DFT results

Formula & Case & Functional & Remark & Result \\
\hline
indium gallium oxide (amorphous, 3 In per 1 Ga) & O atom (of those within 4 Å) whose 1s level changes most at an O vacancy (charge +2) & DFT (r2SCAN) & such values missed their lab check; a learned potential made the glass; some sites aren't minima in HSE06; some sites include a lasting rearrangement of the glass & ⟨abs(C_Q)⟩ of ¹⁷O over 6 sites bonded to 3 In 4.83 MHz; absolute value of C_Q(¹⁷O), averaged over the 6 sites with 3 In + 1 Ga coordination 2.56 MHz; ⟨abs(C_Q)⟩ of ¹⁷O over 8 sites bonded to 4 In 2.72 MHz \\
amorphous InGaZnO4 of low density (4.75 g/cm³) & hydroxyl's O at interstitial H (charge +1) & DFT (r2SCAN) & such values missed their lab check; a learned potential made the glass; some sites aren't minima in HSE06; some sites include a lasting rearrangement of the glass & mean absolute nuclear quadrupole coupling constant C_Q of oxygen-17 across 33 sites 5.87 MHz; minimum magnitude of the ¹⁷O quadrupolar coupling constant C_Q over 33 sites 3.62 MHz; max abs(C_Q) of ¹⁷O over 33 sites 7.84 MHz; spread (1 s.d.) in the absolute value of the nuclear quadrupole coupling constant C_Q of ¹⁷O among 33 sites 1.08 MHz \\
indium gallium oxide (amorphous, 1 In per 5 Ga) & hydroxyl's O at interstitial H (charge +1) & DFT (r2SCAN) & such values missed their lab check; a learned potential made the glass; some sites include a lasting rearrangement of the glass & mean absolute nuclear quadrupole coupling constant C_Q of oxygen-17 across 32 sites 5.97 MHz; minimum magnitude of the ¹⁷O quadrupolar coupling constant C_Q over 32 sites 3.17 MHz; max abs(C_Q) of ¹⁷O over 32 sites 8.18 MHz; spread (1 s.d.) in the absolute value of the nuclear quadrupole coupling constant C_Q of ¹⁷O among 32 sites 1.13 MHz; ⟨abs(C_Q)⟩ of ¹⁷O over 14 sites bonded to 2 Ga 6.65 MHz; absolute value of C_Q(¹⁷O), averaged over the 5 sites with 2 In + 1 Ga coordination 5.63 MHz \\
amorphous InGaZnO_x (In/Ga/Zn molar ratio 1/3/6) & hydroxyl's O at interstitial H (charge +1) & DFT (r2SCAN) & such values missed their lab check; a learned potential made the glass; some sites aren't minima in HSE06; some sites include a lasting rearrangement of the glass & absolute value of C_Q(¹⁷O), averaged over the 3 sites with 1 In + 1 Zn coordination 7.16 MHz; absolute value of C_Q(¹⁷O), averaged over the 6 sites with 1 In + 2 Zn coordination 4.43 MHz; ⟨abs(C_Q)⟩ of ¹⁷O over 8 sites bonded to 3 Zn 4.55 MHz \\
amorphous InGaZnO_x (In/Ga/Zn molar ratio 1/4/1) & O atom (of those within 4 Å) whose 1s level changes most at an O vacancy (charge +2) & LAK on r²SCAN geometries & such values missed their lab check; a learned potential made the glass; most sites include a lasting rearrangement of the glass & absolute value of C_Q(¹⁷O), averaged over the 3 sites with 1 Ga + 2 Zn coordination 4.06 MHz; absolute value of C_Q(¹⁷O), averaged over the 3 sites with 2 In + 2 Ga coordination 2.70 MHz; absolute value of C_Q(¹⁷O), averaged over the 5 sites with 1 In + 2 Ga coordination 4.80 MHz; average of abs(C_Q) for oxygen-17 over the 3 sites where it is bound to 1 In, 1 Ga and 1 Zn 5.08 MHz \\
amorphous InGaZnO_x (In/Ga/Zn molar ratio 1/3/2) & O atom (of those within 4 Å) whose 1s level changes most at an O vacancy (charge +2) & HSE06 on r²SCAN geometries & such values missed their lab check; a learned potential made the glass; some sites include a lasting rearrangement of the glass & mean absolute nuclear quadrupole coupling constant C_Q of oxygen-17 across 33 sites 4.46 MHz; minimum magnitude of the ¹⁷O quadrupolar coupling constant C_Q over 33 sites 1.90 MHz; max abs(C_Q) of ¹⁷O over 33 sites 7.25 MHz; spread (1 s.d.) in the absolute value of the nuclear quadrupole coupling constant C_Q of ¹⁷O among 33 sites 1.41 MHz \\
amorphous Ga-Zn oxide (Ga:Zn = 5:1) & O atom (of those within 4 Å) whose 1s level changes most at an O vacancy (charge +2) & LAK on r²SCAN geometries & such values missed their lab check; a learned potential made the glass; some sites include a lasting rearrangement of the glass & mean absolute nuclear quadrupole coupling constant C_Q of oxygen-17 across 35 sites 5.05 MHz; minimum magnitude of the ¹⁷O quadrupolar coupling constant C_Q over 35 sites 2.30 MHz; max abs(C_Q) of ¹⁷O over 35 sites 7.04 MHz; spread (1 s.d.) in the absolute value of the nuclear quadrupole coupling constant C_Q of ¹⁷O among 35 sites 1.29 MHz; absolute value of C_Q(¹⁷O), averaged over the 6 sites with 2 Ga + 1 Zn coordination 5.19 MHz; ⟨abs(C_Q)⟩ of ¹⁷O over 20 sites bonded to 3 Ga 5.78 MHz \\
amorphous In-Ga-Zn oxide (In:Ga:Zn = 3:1:2) & hydroxyl's O at interstitial H (charge -1; with two electrons trapped on metals) & DFT (r2SCAN) & such values missed their lab check; a learned potential made the glass; most sites may ionize in a larger cell; some sites aren't minima in HSE06; some sites include a lasting rearrangement of the glass; most sites are probably less stable than at charge +1 & average of abs(C_Q) for oxygen-17 over the 3 sites where it is bound to 1 In, 1 Ga and 1 Zn 5.08 MHz; absolute value of C_Q(¹⁷O), averaged over the 3 sites with 1 In + 2 Zn coordination 5.28 MHz \\
amorphous InGaZnO_x (In/Ga/Zn molar ratio 1/2/1) & O atom (of those within 4 Å) whose 1s level changes most at an O vacancy (charge 0) & HSE06 on r²SCAN geometries & such values missed their lab check; a learned potential made the glass; some sites include a lasting rearrangement of the glass & mean absolute nuclear quadrupole coupling constant C_Q of oxygen-17 across 32 sites 5.09 MHz; minimum magnitude of the ¹⁷O quadrupolar coupling constant C_Q over 32 sites 1.89 MHz; max abs(C_Q) of ¹⁷O over 32 sites 7.72 MHz; spread (1 s.d.) in the absolute value of the nuclear quadrupole coupling constant C_Q of ¹⁷O among 32 sites 1.39 MHz; absolute value of C_Q(¹⁷O), averaged over the 7 sites with 2 Ga + 1 Zn coordination 5.60 MHz; absolute value of C_Q(¹⁷O), averaged over the 3 sites with 2 In + 1 Ga coordination 5.23 MHz \\
amorphous In-Ga-Zn oxide (In:Ga:Zn = 1:1:4) & hydroxyl's O at interstitial H (charge -1; with two electrons trapped on metals) & DFT (r2SCAN) & such values missed their lab check; a learned potential made the glass; most sites may ionize in a larger cell; some sites aren't minima in HSE06; some sites include a lasting rearrangement of the glass; most sites are probably less stable than at charge +1 & absolute value of C_Q(¹⁷O), averaged over the 4 sites with 1 In + 2 Zn coordination 5.24 MHz; ⟨abs(C_Q)⟩ of ¹⁷O over 7 sites bonded to 3 Zn 4.86 MHz \\
amorphous InGaZnO_x (In/Ga/Zn molar ratio 5/1/3) & hydroxyl's O at interstitial H (charge +1) & LAK on r²SCAN geometries & such values missed their lab check; a learned potential made the glass; some sites aren't minima in HSE06; some sites include a lasting rearrangement of the glass & mean absolute nuclear quadrupole coupling constant C_Q of oxygen-17 across 25 sites 5.16 MHz; minimum magnitude of the ¹⁷O quadrupolar coupling constant C_Q over 25 sites 3.51 MHz; max abs(C_Q) of ¹⁷O over 25 sites 7.52 MHz; spread (1 s.d.) in the absolute value of the nuclear quadrupole coupling constant C_Q of ¹⁷O among 25 sites 1.06 MHz; absolute value of C_Q(¹⁷O), averaged over the 8 sites with 2 In + 1 Zn coordination 5.53 MHz; ⟨abs(C_Q)⟩ of ¹⁷O over 7 sites bonded to 3 In 4.93 MHz \\
amorphous In-Ga-Zn oxide (In:Ga:Zn = 2:3:1) & O atom (of those within 4 Å) whose 1s level changes most at an O vacancy (charge +2) & DFT (r2SCAN) & such values missed their lab check; a learned potential made the glass; some sites include a lasting rearrangement of the glass & mean absolute nuclear quadrupole coupling constant C_Q of oxygen-17 across 36 sites 4.13 MHz; minimum magnitude of the ¹⁷O quadrupolar coupling constant C_Q over 36 sites 1.46 MHz; max abs(C_Q) of ¹⁷O over 36 sites 6.73 MHz; spread (1 s.d.) in the absolute value of the nuclear quadrupole coupling constant C_Q of ¹⁷O among 36 sites 1.42 MHz; absolute value of C_Q(¹⁷O), averaged over the 8 sites with 2 In + 1 Ga coordination 5.40 MHz; average of abs(C_Q) for oxygen-17 over the 5 sites where it is bound to 2 In, 1 Ga and 1 Zn 2.77 MHz \\
indium gallium oxide (amorphous, 2 In per 1 Ga) & hydroxyl's O at interstitial H (charge +1) & HSE06 on r²SCAN geometries & such values missed their lab check; a learned potential made the glass; some sites include a lasting rearrangement of the glass & ⟨abs(C_Q)⟩ of ¹⁷O over 11 sites bonded to 3 In 4.43 MHz; absolute value of C_Q(¹⁷O), averaged over the 3 sites with 1 In + 1 Ga coordination 6.24 MHz; absolute value of C_Q(¹⁷O), averaged over the 7 sites with 1 In + 2 Ga coordination 4.53 MHz \\
amorphous InGaZnO_x (In/Ga/Zn molar ratio 2/1/1) & O atom (of those within 4 Å) whose 1s level changes most at an O vacancy (charge 0) & HSE06 on r²SCAN geometries & such values missed their lab check; a learned potential made the glass; some sites may ionize in a larger cell; some sites include a lasting rearrangement of the glass & mean absolute nuclear quadrupole coupling constant C_Q of oxygen-17 across 33 sites 3.35 MHz; minimum magnitude of the ¹⁷O quadrupolar coupling constant C_Q over 33 sites 1.81 MHz; max abs(C_Q) of ¹⁷O over 33 sites 6.22 MHz; spread (1 s.d.) in the absolute value of the nuclear quadrupole coupling constant C_Q of ¹⁷O among 33 sites 1.24 MHz; average of abs(C_Q) for oxygen-17 over the 6 sites where it is bound to 2 In, 1 Ga and 1 Zn 2.98 MHz \\